r2SCAN+rVV10 predicts that Rb2PbMgCl6 in Fm-3m has an electron density-of-states effective mass of 1.3 m0, an electron effective density of states (Nc) at 300 K of 3.8e+19 per cm³, an E_CB2 − E_CB1 of 1.06 eV, a hole effective mass of 1.7 m0, a hole DOS mass mdh of 7.7 m0 and a VB effective density of states at 300 K of 5.3e+20 per cm³. r2SCAN gives KGdW2O8 in C2/c an electron density-of-states effective mass of 6.4 m0, an electron effective density of states (Nc) at 300 K of 4e+20 per cm³, a spacing of the two lowest conduction bands in the spin channel of the CBM of 0.11 eV, a hole effective mass of 6.4 m0, a hole DOS mass mdh of 13 m0 and a VB effective density of states at 300 K of 1.1e+21 per cm³. r2SCAN+rVV10 predicts that C14H12ClNO2S in P-1 has an electron density-of-states effective mass of 3.1 m0, an electron effective density of states (Nc) at 300 K of 1.4e+20 per cm³, an E_CB2 − E_CB1 of 0.22 eV, a hole effective mass of 10 m0, a hole DOS mass mdh of 6.5 m0 and a VB effective density of states at 300 K of 4.2e+20 per cm³. r2SCAN predicts that SrZnAsH in P3m1 has an electron density-of-states effective mass of 0.49 m0, an electron effective density of states (Nc) at 300 K of 8.5e+18 per cm³, an E_CB2 − E_CB1 of 1.35 eV, a hole effective mass of 0.54 m0, a hole DOS mass mdh of 0.52 m0 and a VB effective density of states at 300 K of 9.4e+18 per cm³. r2SCAN gives Li2VTeO6 in Pnn2 an electron density-of-states effective mass of 2.1 m0, an electron effective density of states (Nc) at 300 K of 7.6e+19 per cm³, a spacing of the two lowest conduction bands in the spin channel of the CBM of 0.24 eV, a hole effective mass of 31 m0, a hole DOS mass mdh of 18 m0 and a VB effective density of states at 300 K of 1.9e+21 per cm³. r2SCAN predicts that AgSnF5 in C2/c has an electron density-of-states effective mass of 0.53 m0, an electron effective density of states (Nc) at 300 K of 9.7e+18 per cm³, an E_CB2 − E_CB1 of 2.71 eV, a hole effective mass of 14 m0, a hole DOS mass mdh of 15 m0 and a VB effective density of states at 300 K of 1.5e+21 per cm³. r2SCAN gives Rb6AgF8 in P-1 an electron density-of-states effective mass of 21 m0, an electron effective density of states (Nc) at 300 K of 2.5e+21 per cm³, a spacing of the two lowest conduction bands in the spin channel of the CBM of 3.76 eV, a separation between the spin-up and spin-down conduction band minima of 3.71 eV, a hole DOS mass mdh of 22 m0 and a VB effective density of states at 300 K of 2.6e+21 per cm³. r2SCAN+rVV10 gives RaClF in P4/nmm an electron density-of-states effective mass of 0.57 m0, an electron effective density of states (Nc) at 300 K of 1.1e+19 per cm³, an E_CB2 − E_CB1 of 0.16 eV, a hole effective mass of 2.5 m0, a hole DOS mass mdh of 2.7 m0 and a VB effective density of states at 300 K of 1.1e+20 per cm³. r2SCAN predicts that Sr2Zn3F10 in C2/m has an electron density-of-states effective mass of 0.51 m0, an electron effective density of states (Nc) at 300 K of 9.2e+18 per cm³, an E_CB2 − E_CB1 of 2.22 eV, a hole effective mass of 12 m0, a hole DOS mass mdh of 20 m0 and a VB effective density of states at 300 K of 2.2e+21 per cm³. r2SCAN gives Sr3O2(AsO4) in Cmc21 an electron density-of-states effective mass of 10 m0, an electron effective density of states (Nc) at 300 K of 8.2e+20 per cm³, a spacing of the two lowest conduction bands in the spin channel of the CBM of 0.00 eV, a hole effective mass of 38 m0, a hole DOS mass mdh of 17 m0 and a VB effective density of states at 300 K of 1.7e+21 per cm³. r2SCAN+rVV10 predicts that Na3GdBr3Cl3 in R3 has an electron density-of-states effective mass of 33 m0, an electron effective density of states (Nc) at 300 K of 4.7e+21 per cm³, a spacing of the two lowest conduction bands in the spin channel of the CBM of 0.04 eV, a separation between the spin-up and spin-down conduction band minima of 1.19 eV, a hole effective mass of 3.6 m0 and a hole DOS mass mdh of 4.2 m0. r2SCAN gives Li3ScRh2O6 in C2/m an electron density-of-states effective mass of 3.1 m0, an electron effective density of states (Nc) at 300 K of 1.4e+20 per cm³, an E_CB2 − E_CB1 of 0.18 eV, a hole effective mass of 3.5 m0, a hole DOS mass mdh of 3.8 m0 and a VB effective density of states at 300 K of 1.9e+20 per cm³.